Simulation summary

- otherwise hydrogen-terminated Ge(110) surface, band of the bend of GeH bonded to three Ge (4 modes per cell) at the reacting site after the step GeH4(g) → GeH3* + H* (at two bonded surface atoms (bare Ge and bare Ge)), 1.4 nm² surface cell: PBEsol (remark: the product may have lower forms) intensity-weighted band center in the harmonic approximation 542 cm-1
- Ga$_{0.75}$Sc$_{0.25}$N (wurtzite), La content 16.7% of cation sites, zero pressure, one Ga$_{28}$Sc$_{12}$La$_8$N$_{48}$ SQS, single-domain state: LDA (remark: the same calculation in r2SCAN+rVV10 missed its lab check) d33 piezoelectric coefficient 18.3 pm/V, d31 piezoelectric coefficient -8.3 pm/V, d15 piezoelectric coefficient -9.7 pm/V, d$_{33}$,f of a substrate-clamped film along the c axis 8.93 pm/V
- process AuO(g) + e⁻ → Au⁺(g) + O(g) + 2e⁻: CCSD(T)//ωB97X-D3(BJ) (remark: not checked against measurements; includes a large, rough spin-orbit shift) thermodynamic threshold energy at 0 K 11.34 eV
- melt-quenched amorphous InGaZnO$_4$ (quench rate 270 K/ps), metal with a share of the trapped electrons at an O vacancy holding one H (charge -1; with two electrons trapped on metals): HSE06 ΔSCF on r2SCAN geometries (remark: not checked against measurements; a learned potential made the glass; most sites may ionize in a larger cell; some sites aren't minima in HSE06; most sites include a lasting rearrangement of the glass; most sites are probably less stable than at charge +1) intersite spread in the chemical shift of the In 3d photoelectron binding energy (1σ, restricted to the 25 sites where that atom is In) 0.43 eV
- near-interfacial V_O defect with one N atom added, a-Al$_2$O$_3$ on a-InGa$_3$Zn$_2$O$_8$, 0.4 Å into the a-Al$_2$O$_3$ from interface 2: HISS (remark: one site in one model; includes a wider rearrangement of the stack; a lower structure may be missing; an unsure charge correction; not checked against measurements) binding energy E$_b$ referenced to an isolated N atom, positive for a bound state, for the Fermi level at the valence band maximum of amorphous InGa$_3$Zn$_2$O$_8$ 7.70 eV, energy required to remove the N atom to a free atom, with the Fermi level at midgap of amorphous InGa$_3$Zn$_2$O$_8$ 3.89 eV
- monoclinic HfO2 (space group P21/c), Ni on Hf's site, charge +2, spin 1, about C1 symmetry, nucleus: Hf with 7 O at 2.02 to 2.33 Å, 2.33 Å from the atom with the most spin: DD-PBE0 on HSE06 geometries (remark: a lower, rearranged state exists) site spin magnetisation (Voronoi-cell integration) -0.019 electrons
- gaseous In(NEtMe): PBE0-D3(BJ) r(In-N) between the central atom and the ligand 2.100 Å, IAO atomic charge at the In center 0.37 e, net Bader charge on the In center 0.59 e
- TiSi$_2$ (titanium disilicide) (space group Fddd, No. 70), (101) cleavage, C54-type structure, setting with b < a < c, cleavage between layers 1.03 Å apart, Si termination on both faces: r2SCAN broken-bond density 49.4 per nm², longitudinal stiffness coefficient C$_{nnnn}$ along the plane normal n 278 GPa
- a-InGaZnO (In:Ga:Zn = 4:2:3), O atom (bonded to 2 In, 1 Ga and 1 Zn; 2.81 Å from the defect) at an O vacancy holding one H (charge -1; as H on metal; the missing O was bonded to 3 In; nearest metals In at 1.7 Å, In at 2.1 Å, In at 2.3 Å, Ga at 3.0 Å and Zn at 3.1 Å): r2SCAN (remark: such values missed their lab check; a learned potential made the glass; it may ionize in a larger cell; metals trap two of the electrons, and in HSE06 such forms are almost never as stable as charge +1) ¹⁷O QCC (C_Q) 2.69 MHz, asymmetry η$_Q$ of the quadrupole coupling tensor 0.74
- Si in place of Zn at the 180° domain wall on (21-30) in wurtzite ZnO, an IDB* with a kink every 2½ cells, whose step moves those kinks, charge +2, one defect per 89 Å² of wall: r2SCAN on r2SCAN+rVV10 geometries (remark: not checked against measurements; uncorrected for its images' field, which can attract the wall) energy of attraction between the defect and the domain wall (negative if they repel) 0.187 eV, defect energy offset between the two domains, magnitude 0.000 eV
- amorphous SiOCN with 11% H (modelled as Si40O40N18C10H14), reaction Si-O + H2O → Si-OH + H-O of one molecule with one Si-O bond, lowest found in a search over such bonds: PBE0-D3(BJ) on r2SCAN+rVV10 geometries (remark: barely checked against measurements; the glass is a bond-switching model; probably about 0.2 eV too low, to judge by coupled cluster on molecules) transition-state energy relative to the gas-phase molecule and pristine glass 0.32 eV
- a-InGaZnO (In:Ga:Zn = 1:3:2), H atom (neighbours Zn at 1.67 Å (which has 3 O), Ga at 2.01 Å (4 O), In at 2.12 Å (4 O); nearest O at 2.46 and 2.57 Å) at an O vacancy holding one H (charge +1; as H on metal; the missing O was bonded to 1 In, 1 Ga and 2 Zn; nearest metals Ga at 1.8 Å, Zn at 1.9 Å, In at 2.4 Å, Zn at 2.6 Å and Ga at 3.6 Å): HSE06 on r2SCAN geometries (remark: such values missed their lab check, which had only other elements; a learned potential made the glass; the sign means little, as η is near 1) ²H quadrupole coupling constant C_Q -0.044 MHz, asymmetry η$_Q$ of the quadrupole coupling tensor 0.90
- gaseous CBrI⁺, doublet, cation of: bromoiodomethylene: ωB97X-D3(BJ) C Hirshfeld charge 0.05 e, Br Hirshfeld charge 0.42 e, I Hirshfeld charge 0.53 e, Hirshfeld atomic spin population of carbon 0.61, Hirshfeld atomic spin population of bromine 0.19, Hirshfeld atomic spin population of iodine 0.20
- AlH(CH$_3$)$_2$ + SiCl$_4$ → AlH(CH$_3$)Cl + SiCl$_3$CH$_3$ (gas-phase ligand exchange): PBE0-D3(BJ)//ωB97X-D3(BJ) (remark: not checked against measurements) Δ‡H at 298 K (singlet PES, referenced to separated reactants) 67.2 kJ/mol
- amorphous In-Ga-Zn oxide (In:Ga:Zn = 1:3:6), O atom (bonded to 2 In and 2 Zn; 3.48 Å from the defect) at an O vacancy holding two H (charge 0; as two H on metals; the missing O was bonded to 1 Ga and 3 Zn; nearest metals Zn at 2.0 Å, Zn at 2.1 Å, Ga at 2.6 Å, Zn at 2.8 Å and Zn at 3.3 Å): r2SCAN (remark: not checked against measurements; a learned potential made the glass; with the core hole its sign may differ) initial-state O 1s binding energy relative to the average for oxygen in the defect-free film 0.04 eV, change in the atom's initial-state O 1s binding energy on introducing the defect 0.11 eV
- amorphous In-Ga-Zn oxide (In:Ga:Zn = 1:1:2), O atom (neighbours Ga at 1.85 Å (which has 5 O), In at 2.10 Å (5 O), In at 2.15 Å (6 O), Zn at 2.38 Å (5 O)), defect-free, quenched sample 5: r2SCAN (remark: not checked against measurements; a learned potential made the glass) initial-state O 1s binding energy relative to the average for oxygen in the defect-free film -0.15 eV
- bare Mo(110), surface Mo atom (bonded to 10 Mo, and to Si of the adsorbate; level with the adsorbate-free surface's top heavy atom) beside the adsorbed product of the step SiMe3(NMe2) → SiMe3* + NMe2*, coverage 0.89 per nm²: RPBE ΔSCF on r2SCAN+rVV10 geometries (remark: its lab check passed, but had no case like this; the product may have lower forms) Mo 3d5/2 binding energy (referenced to the Fermi level, calibrated to one measured line) 227.58 eV, ΔBE(Mo 3d5/2) vs. the substrate peak -0.32 eV
- ZnEt2 adsorbed on Si0.5Ge0.5(100)-(2×1), with one H on each dimer atom, coverage 0.82 per nm², reacted: split into ZnC2H5 (on Ge) and C2H5 (on Si), 1 Zn-C bond opened: r2SCAN+rVV10 (remark: not checked against measurements; one random arrangement of the alloy; other products may be lower) ΔE$_{ads}$, reactive, from the gas phase (exothermic < 0) -1.01 eV
- amorphous Al2O3 on amorphous InGaZnO4, Al atom (bonded to 5 O at 1.75 to 2.15 Å and 1 Cl at 2.26 Å; bonded to the added Cl; 2.9 Å into the amorphous Al2O3 from the interface) at an O vacancy with added Cl (charge +1; 5.2 Å into the amorphous Al2O3 from the interface) in a stack: HSE06 ΔSCF (remark: atoms' shifts narrowly missed their lab check; one small model of the interface; the frozen core made Al's shifts 12% off in test molecules) core-level shift (CLS) of Al 2p from its mean binding energy inside the pristine (defect-free) amorphous Al$_2$O$_3$ 0.80 eV
- cubic indium(III) arsenide (space group F$\bar{4}$3m, No. 216), F replacing As, off-centre F configuration, q = +2, n$_{def}$ = 1 × 10^20 cm^-3, phonon–electron scattering omitted: HSE06 (partly with r2SCAN force constants) + T-matrix and Boltzmann transport (remark: the same calculation in r2SCAN missed its lab check on dopants that give free carriers; the defect's scattering is probably a little low) lattice thermal conductivity at 300 K with a boundary scattering length of 20 nm 2.33 W m-1 K-1, lattice thermal conductivity at 300 K with a boundary scattering length of 100 nm 3.79 W m-1 K-1, lattice thermal conductivity at 300 K with a boundary scattering length of 1000 nm 5.77 W m-1 K-1
- the aqueous equilibrium [Zn(C2H3O2)(H2O)5]⁺ + C2H3O2⁻ ⇌ [Zn(C2H3O2)2(H2O)4] + H2O, ligand, in any protonation state: acetate: DLPNO-CCSD(T)/CBS//B3LYP-D4 plus ωB97M-V/SMD solvation with no outer waters (remark: the same calculation in ωB97M-V/SMD missed its lab check; the method's mean absolute error on like measurements is 9.5 log units) log stability constant (log₁₀ K) at 25 °C 5.5
- aqueous conversion of [Ce(C2H3O2)(OH)(H2O)5]⁺ (distorted dodecahedral, doublet, ligand bound by 2 carboxyl O) to [Ce(C2H3O2)(OH)(H2O)4]⁺ (pentagonal bipyramidal, doublet, ligand bound by 2 carboxyl O), balanced by liquid water; ligand, in any protonation state: acetate: ωB97M-V/SMD//B3LYP-D4 with no outer waters (remark: not checked against measurements) standard-state Gibbs free energy change (25 °C) 2.0 kJ/mol
- W (tungsten) (space group Im$\bar{3}$m, No. 229), [001] step on the (110) surface, one atomic layer in height, derived from (310) without reconstruction, steps separated by terraces of width 4.5 Å: RPBE on rescaled PBEsol geometries (remark: the same calculation in r2SCAN+rVV10 missed its lab check) E$_{step}$ per period along the step 817 meV, E$_{step}$ per unit length 255.4 meV/Å
- the reaction CH3CH2CH2CH3* → CH3CH2CH2CH2* + H* on Al-terminated θ-CuAl2(001): r2SCAN+rVV10//rev-vdW-DF2 (remark: not checked against measurements) ΔE$_{rxn}$ (species adsorbed separately) 0.39 eV
- Si (Fd-3m) with In on 1.56% of the Si sites (7.7×10²⁰ cm⁻³), periodic array of neutral dopants, at the undoped r2SCAN lattice, no spin-orbit coupling: r2SCAN (remark: not checked against measurements) number of mobile holes per impurity atom 1
- adsorbed atomic chlorine on the pristine β-Si$_3$N$_4$(0001) surface, coverage of 0.67 nm⁻²: rev-vdW-DF2//r2SCAN+rVV10 (remark: not checked against measurements; the surface is metastable, as it has a lower form) E$_{ads}$ (negative for stable adsorption) -3.21 eV, adsorption energy per half Cl$_2$ molecule consumed, free Cl$_2$ as reference -1.80 eV
- corundum (aluminum oxide), C–C defect pair (C$_\text{Al}$–C$_\text{Al}$), charge -4, C1 symmetry, atom: the other of the defect's two C, with 1 C, 1 O and 1 Al as neighbours: r2SCAN single-atom spring constant k$_{max}$ along the stiffest direction with all other atoms clamped 90.1 eV/Å², middle eigenvalue of the on-site force-constant matrix with all other atoms held fixed 53.3 eV/Å², on-site force constant along the softest direction (all other atoms fixed) 12.5 eV/Å²
- hydroxylated MgO(111), with 13.1 bridging OH per nm², reaction O-H* + Hf(NMe2)4 → O-Hf(NMe2)3* + HNMe2 (first ligand exchange), 0.91 nm² cell: transition-state theory on rev-vdW-DF2//r2SCAN+rVV10 (remark: r2SCAN+rVV10 missed its lab check on barriers; crowded by its periodic images) log10 k (s⁻¹) for barrier crossing from the adsorbed state, 100 °C 10.0, log10 k (s⁻¹) for barrier crossing from the adsorbed state, 200 °C 10.4, log10 k (s⁻¹) for barrier crossing from the adsorbed state, 300 °C 10.7, log10 k (s⁻¹) for barrier crossing from the adsorbed state, 400 °C 10.9
- otherwise H-covered Si(001)-(2×1) with SB steps (rebonded), reaction SiH3* + H* → SiH2* + H2(g) (elimination from an adsorbed fragment; the group's H leaves with the other site's H) at two neighbouring rebonded atoms at a step's foot (Si-SiH3 and Si-H), 4.73 nm² supercell: transition-state theory on HSE06-D3(BJ)//r2SCAN+rVV10 with a ωB97M-V cluster correction (remark: not checked against measurements) log₁₀ of the first-order rate constant for barrier crossing at 400 °C, in s⁻¹ -11.9, log₁₀ of the first-order rate constant for barrier crossing at 600 °C, in s⁻¹ -6.3, log₁₀ of the first-order rate constant for barrier crossing at 800 °C, in s⁻¹ -2.7, log₁₀ of the first-order rate constant for barrier crossing at 1000 °C, in s⁻¹ -0.3
- clean copper (111) versus OH-terminated amorphous HfO$_2$ (6.7 OH/nm²), initial uptake of MoO2Cl2 after the inhibitor 3-hexyne (100 Pa; a layer with a one-molecule gap in each cell wherever it stays), precursor supplied at 10 Pa: transition-state theory on r2SCAN+rVV10 (no better than guessing on published processes) (remark: this method missed its lab check on sticking probabilities; first steps on ideal surfaces, not a film's selectivity; one patch of a glass that a learned potential made; the limits are for a further step that takes 1 s or no time; this approach missed its lab check on selectivity; uptake on Cu(111) is rough) lower limit of log10 of the uptake-rate ratio Cu(111)/HfO$_2$ at 400 °C -1.4, lower limit of log10 of the uptake-rate ratio Cu(111)/HfO$_2$ at 550 °C -4.1, upper estimate of log10 of the uptake rate on Cu(111) relative to HfO$_2$ at 400 °C 0.0, upper estimate of log10 of the uptake rate on Cu(111) relative to HfO$_2$ at 550 °C 0.0
- the gas-phase dissociative electron attachment e⁻ + BaCl2 → BaCl + Cl⁻: CCSD(T)//ωB97X-D3(BJ) (remark: not checked against measurements) thermodynamic threshold energy at 0 K 1.41 eV
- unimolecular decomposition of NiHI(g) to NiI(g) and H(g): r2SCAN-D4//ωB97X-D3(BJ) (remark: not checked against measurements; an electronic state is unsure) 0 K bond dissociation energy 2.58 eV